DFT results

We ran PBE on the (110) surface plane of half-Heusler BiMgNi (space group No. 216) (6.7 Å thick layer) and found that its surface energy is 0.82 J/m2.
When the (11-20) surface plane of Li2NbO6Ta (space group No. 148) (5.2 Å thick layer) is calculated with PBE (remark: doubtful: the cells may differ in a second way, such as a distortion that only some of them made, so their differences needn't come from the stated change), the surface energy is 0.67 J/m2.